DFT results

According to r²SCAN+U, FeOF in #14 has a magnetic moment per atom of 0.0 μB/atom.

At the r2SCAN level, LuPu2O6 in Immm shows a magnetic moment per atom of 0.8 μB/atom.

According to r2SCAN, CsMn(SCN)₃ in #14 has a magnetic moment per atom of 0.0 μB/atom.

According to r²SCAN+rVV10, yttrium manganese telluride (Y₃MnTe) in #11 has a magnetic moment per atom of 0.0 μB/atom.

At the r2SCAN level, intermetallic MnIr₂Zn in #225 shows a magnetic moment per atom of 0.0 μB/atom.

At the r2SCAN level, actinium neptunium oxide (Ac₃NpO₇) in #63 shows a magnetic moment per atom of 0.2 μB/atom.

According to r2SCAN, CoRuIr2 in I4/mmm has a magnetic moment per atom of 0.6 μB/atom.

According to r²SCAN+U, Fe2(PO4)Cl in C2/c has a magnetic moment per atom of 0.2 μB/atom.

At the r²SCAN+rVV10 level, Rb₂MnP₂S₆ in #14 shows a magnetic moment per atom of 0.0 μB/atom.

According to r2SCAN, intermetallic Mn₂Ni₃Ir₃ in #47 has a magnetic moment per atom of 1.0 μB/atom.

According to r2SCAN, titanium cobalt phosphide (Ti₃Co₅P₄) in #6 has a magnetic moment per atom of 0.3 μB/atom.

At the r2SCAN level, vanadium chromium arsenide (V₂CrAs₄) in #12 shows a magnetic moment per atom of 0.6 μB/atom.

At the r2SCAN level, zinc gallium chromium selenide (Zn₂GaCr₃Se₈) in #166 shows a magnetic moment per atom of 0.0 μB/atom.

According to r2SCAN, lanthanum cobalt silicide (La₃CoSi₂) in #62 has a magnetic moment per atom of 0.0 μB/atom.

According to r2SCAN, intermetallic ScFeRhIr in #216 has a magnetic moment per atom of 1.2 μB/atom.

According to r²SCAN+U, BaYCuCoO5 in P4mm has a magnetic moment per atom of 0.0 μB/atom.

At the r²SCAN+U level, calcium cerium vanadium oxide (Ca₃CeV₄O₁₂) in #6 shows a magnetic moment per atom of 0.0 μB/atom.

According to r²SCAN+U+rVV10, CsAg2MoBr8 in P-1 has a magnetic moment per atom of 0.2 μB/atom.

At the r2SCAN level, cerium iron hydride (CeFeH₅) in #71 shows a magnetic moment per atom of 0.1 μB/atom.

According to r2SCAN, intermetallic LaZr₂Co₉ in #166 has a magnetic moment per atom of 1.0 μB/atom.

According to r2SCAN, intermetallic Ti₂CrNi in #123 has a magnetic moment per atom of 0.1 μB/atom.

According to r²SCAN+U, Cu₃As₄O₆F₆ in #197 has a magnetic moment per atom of 0.0 μB/atom.

According to r²SCAN+U, thallium neptunium molybdenum oxide (TlNpMoO₆) in #163 has a magnetic moment per atom of 0.2 μB/atom.

According to r2SCAN, intermetallic Nb₂CrFe in #123 has a magnetic moment per atom of 0.3 μB/atom.